tetragonal Ag5Ti in P4/mmm, tetragonal
functional: MACE-MPA-0 (machine-learned potential)
heat of formation: 0.0 eV per atom